According to r2SCAN meta-GGA, TiIr₄Zn₂Ge (P4/mmm) has a mean atomic volume of 13.9 Å³ per atom.